Simulation summary

Formula  Symmetry  Functional  Bulk modulus [GPa]
LiCr4N5  #2  DFT (r2SCAN)  227